Computed values

compound & system & theory & remark & result \\
\hline
the reaction Mo(PF3)4* → Mo(PF3)3* + PF3* on Mo/Si-terminated tetragonal MoSi2(110) & - & harmonic transition-state theory on optB88-vdW//rev-vdW-DF2 & the same calculation in rev-vdW-DF2 missed its lab check on barriers; a ligand is bound by another atom than usual; an earlier saddle may be higher; no saddle was found on the path & log10 kb (s⁻¹ per site, unit coverages) at 300 °C -0.9 \\
reaction Ir(CH2CHCHCH2)(Cp)* + O* → Ir(CH2CHCHCH2)* + cyclo[CH(O)CHCHCHCH]* on Ir(211) & - & harmonic transition-state theory on r2SCAN+rVV10//rev-vdW-DF2 & the same calculation in rev-vdW-DF2 missed its lab check on barriers; the path may rise further; only an estimate, as no saddle converged & log10 kb (s⁻¹ per site, unit coverages) at 300 °C -15.5 \\
H₂(ads) → 2 H(ads) on Al-terminated RuAl(100), I precoverage 5.6 nm⁻² & 1.07 nm² cell & harmonic transition-state theory on optB88-vdW//rev-vdW-DF2 & the same calculation in rev-vdW-DF2 missed its lab check on clean surfaces' barriers & log10 kb (s⁻¹ per site, unit coverages) at 300 °C 3.2; log10 of the reactive uptake coefficient at 300 °C, excluding site blocking by the layer -9.7 \\
reaction Rh(EtCp)(chd)* + O* → Rh(cyclo[C(CHCH3)CHCHCHCH])(chd)* + OH* on Rh(100) & chd: 1,3-cyclohexadiene & harmonic transition-state theory on rev-vdW-DF2 & this method missed its lab check on barriers; a bond is so stretched that an adsorbate may be little more than its pieces; an adsorbate's ring lies on the surface, and has nearly left its metal & log10 kb (s⁻¹ per site, unit coverages) at 300 °C -20.9 \\
reaction RuCp2* + H* → Ru(Cp)* + CpH* on Ru(10-15) & - & harmonic transition-state theory on RPBE//rev-vdW-DF2 & an adsorbate's ring lies on the surface, and has nearly left its metal; only an estimate, as no saddle converged & log10 kb (s⁻¹ per site, unit coverages) at 300 °C -10.4 \\
the reaction CH3OH* → CH2OH* + H* on Mo(321) precovered with 2.4 (Cp) per nm² & 1.67 nm² cell & harmonic transition-state theory on RPBE//rev-vdW-DF2 & the layer has a lower arrangement that the search missed & log10 kb (s⁻¹ per site, unit coverages) at 300 °C 2.7 \\
the reaction SiH2I2* → SiHI2* + H* on Co/Si-terminated CoSi(100) precovered with 2.6 acac per nm² & 1.56 nm² cell, acac: acetylacetonate & harmonic transition-state theory on rev-vdW-DF2 & this method missed its lab check on clean surfaces' barriers & log10 kb (s⁻¹ per site, unit coverages) at 300 °C 10.4; log10 of the reactive uptake coefficient at 300 °C, excluding site blocking by the layer 0.0 \\
CO₂(ads) → CO(ads) + O(ads) on Ti₅Si₃(0001) with mixed Si/Ti termination & - & harmonic transition-state theory on rev-vdW-DF2 & this method missed its lab check on barriers; the program warned about an electronic state; an adsorbed atom has sunk below the surface; the saddle is mainly another motion than the bond's breaking & log10 kb (s⁻¹ per site, unit coverages) at 300 °C -18.6 \\
surface step SiI₃N(C(CH₃)(NCH₃))(CH₃)* → Me-amd* + SiI₃* on the Ni/Si-terminated NiSi(010) surface (axes b < a < c) & Me-amd: N,N'-dimethylacetamidinate & harmonic transition-state theory on r2SCAN+rVV10//rev-vdW-DF2 & the same calculation in rev-vdW-DF2 missed its lab check on barriers; an adsorbate has partly split; the path may rise further; only an estimate, as no saddle converged; further bonds break past the saddle & log10 kb (s⁻¹ per site, unit coverages) at 300 °C -8.8 \\
reaction Al(CH3CH(CH2)CH3)2(iPr-amd)* → Al(CH3CH(CH2)CH3)2* + iPr-amd* on Al/Cu-terminated θ-CuAl2(101) & iPr-amd: N,N'-diisopropylacetamidinate & harmonic transition-state theory on RPBE//rev-vdW-DF2 & the surface itself rearranges & log10 kb (s⁻¹ per site, unit coverages) at 300 °C 3.7; log10 of the reactive sticking coefficient at 300 °C -21.4 \\
AlH(CH₃)₂* → AlH(CH₃)* + CH₃* on acac-precovered (2.4 nm⁻²) Al/Ni-terminated NiAl(110) & 1.64 nm² cell, acac: acetylacetonate & harmonic transition-state theory on rev-vdW-DF2 & this method missed its lab check on clean surfaces' barriers & log10 kb (s⁻¹ per site, unit coverages) at 300 °C 5.4; log10 of the reactive uptake coefficient at 300 °C, excluding site blocking by the layer 0.0 \\
reaction C2* → 2 C* on Si-terminated HfSi(210) (axes b < c < a) & - & harmonic transition-state theory on optB88-vdW//rev-vdW-DF2 & the same calculation in rev-vdW-DF2 missed its lab check on barriers; the surface itself rearranges; the saddle has no imaginary mode on a rigid slab & log10 kb (s⁻¹ per site, unit coverages) at 300 °C 6.1 \\
formation of SiI₂* and an adsorbed bromine atom from SiBrI₂* on silicon-terminated C49-type TiSi₂(021) (Miller indices for a < c < b) & - & harmonic transition-state theory on rev-vdW-DF2 & this method missed its lab check on barriers; an adsorbate has partly split; the surface itself rearranges & log10 kb (s⁻¹ per site, unit coverages) at 300 °C 5.0 \\
reaction SiCl* + H* → HCl* + Si* on Ni-terminated δ-Ni2Si(100) (axes b < a < c) precovered with 15.3 Si per nm² & 1.05 nm² cell & harmonic transition-state theory on optB88-vdW//rev-vdW-DF2 & the same calculation in rev-vdW-DF2 missed its lab check on clean surfaces' barriers; the barrier may be too high, as the path starts above the reactants' lowest state & log10 kb (s⁻¹ per site, unit coverages) at 300 °C 8.8 \\
the reaction Mo(NH)F4* + H* → Mo(NH)F3* + HF* on Mo/N-terminated β-Mo2N(001) & - & harmonic transition-state theory on RPBE//rev-vdW-DF2 & a lower minimum than the products' lies just after the saddle; only an estimate, as no saddle converged & log10 kb (s⁻¹ per site, unit coverages) at 300 °C 5.2 \\
fragmentation of surface-bound Ni(CH₃NC(CH₃)NCH₂) into adsorbed atomic nickel and adsorbed CH₃NC(CH₃)NCH₂ on the aluminum-terminated Ni₂Al₃(101̄1) facet & - & harmonic transition-state theory on RPBE//rev-vdW-DF2 & the saddle has no imaginary mode on a rigid slab; a lower minimum than the products' lies just after the saddle & log10 kb (s⁻¹ per site, unit coverages) at 300 °C 4.0 \\
H elimination from adsorbed SiH₃CH₃ to adsorbed SiH₂CH₃ on Si-terminated PtSi(011) (lattice axes b < a < c) carrying 5.1 F/nm² & 1.58 nm² cell & harmonic transition-state theory on r2SCAN+rVV10//rev-vdW-DF2 & the same calculation in rev-vdW-DF2 missed its lab check on clean surfaces' barriers & log10 kb (s⁻¹ per site, unit coverages) at 300 °C 9.4 \\
SiHI₂–H bond-breaking step SiH₂I₂* → SiHI₂* + H* on Si-terminated NbSi₂(101̄2) with 7.8 CH₃ nm⁻² preadsorbed & 1.53 nm² cell & harmonic transition-state theory on RPBE//rev-vdW-DF2 & the surface itself rearranges; the layer rearranges into a higher form than its reference, and a lower one may exist; an adsorbate has partly split; may include a further rebuilding of the surface & log10 kb (s⁻¹ per site, unit coverages) at 300 °C 0.2 \\
Si₃H₈(ads) → SiH₃SiHSiH₃(ads) + H(ads) on TaSi₂(101̄2) (Si termination, Si precoverage 11.8 nm⁻²) & 1.53 nm² cell & harmonic transition-state theory on RPBE//rev-vdW-DF2 & - & log10 kb (s⁻¹ per site, unit coverages) at 300 °C -4.5; log10 of the reactive sticking coefficient at 300 °C -13.5 \\